{"compound": "hafnium oxide", "space_group": "Pca2_1, No. 29", "system": "nitrogen-on-oxygen substitution next to an aluminum-on-hafnium substitution (NO–AlHf), charge -1, spin 1/2, on the O site with 3 Hf at a mean 2.10 Å, about C1 symmetry, nucleus: Hf with 6 O at 2.02 to 2.31 Å and 1 N at 2.22 Å, 2.22 Å from the atom with the most spin, mean of 2 alike", "method": "PBEsol on HSE06 geometries", "remark": "the electron may be partly the host's own; the isotropic part lacks core polarization", "isotropic hyperfine coupling constant of ¹⁷⁷Hf [MHz]": -16.3, "¹⁷⁷Hf dipolar HFC A_dip (A∥ = A_iso + 2A_dip) [MHz]": 0.64}